Computed values

Within r²SCAN+rVV10, HF/hydroxylated m-HfO₂(001), θ(HF) = 7.6 nm⁻², bridging OH before adsorption 7.6 nm⁻² (surface area of 1.05 nm² per cell) (remark: a rebuilt layer, which a real surface needn't reach) is found to have an avg. Bader partial charge prior to modification, surface O binding 1 added H of -1.31 e, an average Bader charge on surface O atoms with 1 added H, after surface modification of -1.27 e, a mean O–Hf back-bond length before modification, for back bonds that stay intact, surface O bonded to 1 of the added H of 2.050 Å and a mean O–Hf back-bond length after modification, intact back bonds of surface O bonded to 1 added H of 2.221 Å.
Within r²SCAN+rVV10, initially bare Si0.5Ge0.5(100), with buckled dimers (p(2×2)), after adsorbing 3.3 F per nm² (surface area of 1.23 nm² per cell) (remark: one random arrangement of the alloy) is found to have an avg. Bader partial charge prior to modification, surface Si binding 1 added F of 0.03 e, an average Bader charge on surface Si atoms with 1 added F, after surface modification of 0.99 e, a ⟨d⟩ before modification (intact back bonds to Ge and Si, surface Si receiving 1 added F) of 2.382 Å and an avg. length of intact Si–Ge/Si–Si back bonds, after modification, surface Si with 1 added F of 2.421 Å.
AlN(10-10), with one F on each top Al and one H on each top N, after replacing 3.2 N per nm² by 3 F each (surface area of 0.93 nm² per cell) was studied in r²SCAN+rVV10 (remark: a rebuilt layer, which a real surface needn't reach), where its avg. Bader partial charge prior to modification, surface Al binding 1 added F equals 2.51 e, its average Bader charge on surface Al atoms with 1 added F, after surface modification equals 2.53 e, its mean Al–N back-bond length before modification, for back bonds that stay intact, surface Al bonded to 1 of the added F equals 1.882 Å and its mean Al–N back-bond length after modification, intact back bonds of surface Al bonded to 1 added F equals 1.856 Å.
initially bare Cu(110), after adsorbing 11.2 Br per nm² (0.72 nm² cell) was studied in r²SCAN+rVV10 (remark: a rebuilt layer, which a real surface needn't reach), where its avg. Bader partial charge prior to modification, surface Cu binding 1 added Br equals -0.01 e, its average Bader charge on surface Cu atoms with 1 added Br, after surface modification equals 0.13 e, its d_bb(Cu–Cu), mean over intact back bonds, before modification, surface Cu bonded to 1 added Br equals 2.511 Å and its post-modification average Cu–Cu back-bond distance (unbroken bonds) at surface Cu sites with 1 added Br equals 2.514 Å.
H/a-InGaZnO₄ (12.0 atoms nm⁻² adsorbed on the clean surface) (surface area of 1.16 nm² per cell) was studied in r²SCAN+rVV10 (remark: a rebuilt layer, which a real surface needn't reach; one patch of a glass that a learned potential made), where its mean Bader charge before the modification, lifted surface Ga bonded to 1 H of the added atoms equals 1.96 e, its mean Bader charge after the modification, lifted surface Ga bonded to 1 H of the added atoms equals 1.70 e, its average pre-modification Ga–O bond distance over the unbroken backbonds of lifted surface Ga coordinated to 1 added H equals 1.837 Å and its average length of the remaining back bonds to O on the modified surface, for lifted surface Ga binding 1 added H equals 1.882 Å.
Within r²SCAN+rVV10, β-phase Si₃N₄(0001) with 6.0 NH₂ and 6.0 NH per nm² and 1.3 HCl per nm² adsorbed on it (surface area of 1.50 nm² per cell) is found to have an avg. Bader partial charge prior to modification, surface N binding 1 added H of -1.57 e and an average Bader charge on surface N atoms with 1 added H, after surface modification of -1.47 e.
Within r²SCAN+rVV10, HBr-adsorbed InP(110) (surface density 8.2 HBr nm⁻², no preadsorbed species) (surface area of 1.47 nm² per cell) (remark: a rebuilt layer, which a real surface needn't reach) is found to have a mean Bader charge before the modification, lifted surface P bonded to 3 H of the added atoms of -0.82 e and a mean Bader charge after the modification, lifted surface P bonded to 3 H of the added atoms of 1.64 e.
Within r²SCAN+rVV10, hydroxylated anatase TiO₂(001) at 4.7 terminal OH per 100 Å² after adsorbing 3.1 HF per 100 Å² (surface area of 1.28 nm² per cell) is found to have a mean Bader charge before the modification, lifted surface O bonded to 1 H of the added atoms of -1.17 e and a mean Bader charge after the modification, lifted surface O bonded to 1 H of the added atoms of -1.21 e.
Within r²SCAN+rVV10, the clean TiN(100) surface after uptake of 2.8 Cl atoms/nm² (surface area of 0.71 nm² per cell) is found to have an avg. Bader partial charge prior to modification, surface Ti binding 1 added Cl of 1.84 e, an average Bader charge on surface Ti atoms with 1 added Cl, after surface modification of 1.97 e, a mean Ti–N back-bond length before modification, for back bonds that stay intact, surface Ti bonded to 1 of the added Cl of 2.092 Å and a mean Ti–N back-bond length after modification, intact back bonds of surface Ti bonded to 1 added Cl of 2.152 Å.
Si(100)-(2×1), with one OH and one H on each dimer, and every OH on the same side of the row, after replacing 1.7 OH per nm² by F (1.18 nm² cell) was studied in r²SCAN+rVV10, where its avg. Bader partial charge prior to modification, surface Si binding 1 added F equals 0.78 e, its average Bader charge on surface Si atoms with 1 added F, after surface modification equals 0.79 e, its d_bb(Si–Si), mean over intact back bonds, before modification, surface Si bonded to 1 added F equals 2.378 Å and its post-modification average Si–Si back-bond distance (unbroken bonds) at surface Si sites with 1 added F equals 2.375 Å.
initially bare cubic TaN(100), after replacing 5.2 N per nm² by 3 Cl each (0.77 nm² cell) was studied in r²SCAN+rVV10 (remark: a rebuilt layer, which a real surface needn't reach; r2SCAN+rVV10's magnetism here may be an artefact; the slab may be too thin; the starting surface has a lower form), where its mean Bader charge before the modification, lifted surface Ta bonded to 1 Cl of the added atoms equals 1.65 e, its mean Bader charge after the modification, lifted surface Ta bonded to 1 Cl of the added atoms equals 1.42 e, its average pre-modification Ta–N bond distance over the unbroken backbonds of lifted surface Ta coordinated to 1 added Cl equals 2.248 Å and its average length of the remaining back bonds to N on the modified surface, for lifted surface Ta binding 1 added Cl equals 2.166 Å.
Within r²SCAN+rVV10, the hydroxylated (111) face of MgO carrying 13.1 bridge-bonded OH groups per square nanometer, onto which 4.4 HF per square nanometer have been adsorbed (surface area of 0.92 nm² per cell) (remark: a rebuilt layer, which a real surface needn't reach) is found to have a mean Bader charge before the modification, lifted surface O bonded to 1 H of the added atoms of -1.43 e and a mean Bader charge after the modification, lifted surface O bonded to 1 H of the added atoms of -1.23 e.
the restructured bare (010) surface of β-Ga₂O₃ following adsorption of 15.3 molecules of HCl per square nanometer (surface area of 1.37 nm² per cell) was studied in r²SCAN+rVV10 (remark: a rebuilt layer, which a real surface needn't reach), where its avg. Bader partial charge prior to modification, surface Ga binding 1 added Cl equals 1.97 e, its average Bader charge on surface Ga atoms with 1 added Cl, after surface modification equals 1.96 e, its mean Ga–O back-bond length before modification, for back bonds that stay intact, surface Ga bonded to 1 of the added Cl equals 1.922 Å and its mean Ga–O back-bond length after modification, intact back bonds of surface Ga bonded to 1 added Cl equals 1.959 Å.
the (101) surface of α-cristobalite SiO₂ with 4.9 single silanols per nm², after replacing 2.5 OH per nm² with F (surface area of 1.63 nm² per cell) was studied in r²SCAN+rVV10, where its avg. Bader partial charge prior to modification, surface Si binding 1 added F equals 3.35 e, its average Bader charge on surface Si atoms with 1 added F, after surface modification equals 3.37 e, its mean Si–O back-bond length before modification, for back bonds that stay intact, surface Si bonded to 1 of the added F equals 1.618 Å and its mean Si–O back-bond length after modification, intact back bonds of surface Si bonded to 1 added F equals 1.610 Å.
the clean NiAl(110) surface after uptake of 13.0 F atoms/nm² (surface area of 0.92 nm² per cell) was studied in r²SCAN+rVV10 (remark: a rebuilt layer, which a real surface needn't reach), where its mean Bader charge before the modification, lifted surface Al bonded to 2 F of the added atoms equals 2.00 e, its mean Bader charge after the modification, lifted surface Al bonded to 2 F of the added atoms equals 2.14 e, its average pre-modification Al–Ni bond distance over the unbroken backbonds of lifted surface Al coordinated to 2 added F equals 2.381 Å and its average length of the remaining back bonds to Ni on the modified surface, for lifted surface Al binding 2 added F equals 2.248 Å.
Within r²SCAN+rVV10, 4H-SiC(0001), with one H on each top Si atom, after adsorbing 8.1 H per nm² (surface area of 0.98 nm² per cell) (remark: a rebuilt layer, which a real surface needn't reach; on the hexagonally stacked one of this polytype's two terraces) is found to have a mean Bader charge before the modification, lifted surface Si bonded to 2 H of the added atoms of 2.87 e.
the clean RuAl(110) surface after uptake of 1.0 H atoms/nm² (surface area of 1.00 nm² per cell) was studied in r²SCAN+rVV10 (remark: r2SCAN+rVV10's magnetism here may be an artefact), where its avg. Bader partial charge prior to modification, surface Ru binding 1 added H equals -1.83 e, its average Bader charge on surface Ru atoms with 1 added H, after surface modification equals -1.64 e, its mean Ru–Al back-bond length before modification, for back bonds that stay intact, surface Ru bonded to 1 of the added H equals 2.577 Å and its mean Ru–Al back-bond length after modification, intact back bonds of surface Ru bonded to 1 added H equals 2.596 Å.
Within r²SCAN+rVV10, the clean Al(111) surface after uptake of 7.3 Cl atoms/nm² (surface area of 0.83 nm² per cell) (remark: a rebuilt layer, which a real surface needn't reach) is found to have an avg. Bader partial charge prior to modification, surface Al binding 1 added Cl of 0.01 e, an average Bader charge on surface Al atoms with 1 added Cl, after surface modification of 0.37 e, a d_bb(Al–Al), mean over intact back bonds, before modification, surface Al bonded to 1 added Cl of 2.835 Å and a post-modification average Al–Al back-bond distance (unbroken bonds) at surface Al sites with 1 added Cl of 2.831 Å.
the clean Ni(111) surface after uptake of 1.6 Cl atoms/nm² (surface area of 0.62 nm² per cell) was studied in r²SCAN+rVV10, where its avg. Bader partial charge prior to modification, surface Ni binding 1 added Cl equals -0.04 e, its average Bader charge on surface Ni atoms with 1 added Cl, after surface modification equals 0.11 e, its d_bb(Ni–Ni), mean over intact back bonds, before modification, surface Ni bonded to 1 added Cl equals 2.446 Å and its post-modification average Ni–Ni back-bond distance (unbroken bonds) at surface Ni sites with 1 added Cl equals 2.468 Å.
Within r²SCAN+rVV10, F-substituted m-ZrO₂(1̄11), initially bare, with 0.8 O per nm² removed and 2 F added for each (surface area of 1.33 nm² per cell) is found to have an avg. Bader partial charge prior to modification, surface Zr binding 1 added F of 2.65 e, an average Bader charge on surface Zr atoms with 1 added F, after surface modification of 2.70 e, a mean Zr–O back-bond length before modification, for back bonds that stay intact, surface Zr bonded to 1 of the added F of 2.174 Å and a mean Zr–O back-bond length after modification, intact back bonds of surface Zr bonded to 1 added F of 2.156 Å.
Within r²SCAN+rVV10, a rearranged configuration of F-bearing a-Al₂O₃ after HF adsorption at 7.2 molecules/nm² (surface area of 1.11 nm² per cell) (remark: a rebuilt layer, which a real surface needn't reach; one patch of a glass that a learned potential made) is found to have a mean Bader charge before the modification, lifted surface O bonded to 2 H of the added atoms of -1.71 e, a mean Bader charge after the modification, lifted surface O bonded to 2 H of the added atoms of -1.26 e, an average pre-modification O–Al bond distance over the unbroken backbonds of lifted surface O coordinated to 2 added H of 1.831 Å and an average length of the remaining back bonds to Al on the modified surface, for lifted surface O binding 2 added H of 1.984 Å.
Within r²SCAN+rVV10, wurtzite ZnO(101̄0) (initially clean) at a coverage of 3.0 HCl/nm² (surface area of 1.34 nm² per cell) is found to have an avg. Bader partial charge prior to modification, surface O binding 1 added H of -1.24 e, an average Bader charge on surface O atoms with 1 added H, after surface modification of -1.26 e, a mean O–Zn back-bond length before modification, for back bonds that stay intact, surface O bonded to 1 of the added H of 1.885 Å and a mean O–Zn back-bond length after modification, intact back bonds of surface O bonded to 1 added H of 2.033 Å.
HCl-adsorbed bixbyite Y₂O₃(111) (9.3 HCl/nm², initially bare) (surface area of 1.94 nm² per cell) was studied in r²SCAN+rVV10 (remark: a rebuilt layer, which a real surface needn't reach), where its mean Bader charge before the modification, lifted surface O bonded to 2 H of the added atoms equals -1.45 e, its mean Bader charge after the modification, lifted surface O bonded to 2 H of the added atoms equals -1.22 e, its average pre-modification O–Y bond distance over the unbroken backbonds of lifted surface O coordinated to 2 added H equals 2.165 Å and its average length of the remaining back bonds to Y on the modified surface, for lifted surface O binding 2 added H equals 2.309 Å.
fluorinated bixbyite In₂O₃(111) (3.4 bridging F/nm²) after adsorption of 4.5 HF/nm² (surface area of 1.78 nm² per cell) was studied in r²SCAN+rVV10 (remark: a rebuilt layer, which a real surface needn't reach), where its avg. Bader partial charge prior to modification, surface In binding 1 added F equals 1.97 e, its average Bader charge on surface In atoms with 1 added F, after surface modification equals 2.02 e, its average intact back-bond distance to F and O prior to modification, for surface In subsequently coordinated by 1 added F equals 2.221 Å and its mean bond length of the unbroken In–F and In–O backbonds after surface modification (surface In bound to 1 of the added F atoms) equals 2.184 Å.